| formula | space group | theory | mh* (harmonic average over directions) [m_0] |
|---|---|---|---|
| AlB7P8 | Imm2 | DFT (LDA) | 0.740 |